DFT results

Compound & System & Method & Remark & Imaginary local-mode frequency of F with the host fixed, lowest of three [cm-1] & F vibrational frequency (host atoms fixed, middle of three modes) [cm-1] & Highest of the three F vibrational frequencies with host atoms fixed [cm-1] \\
\hline
additional F atom in a-Ti$_{47}$N$_{33}$O$_{20}$ & single supercell, highest TS on the easiest percolation path, d(Ti) = 1.94, 1.97, 2.01 Å & r2SCAN & a learned potential made the glass & 103 & 523 & 579 \\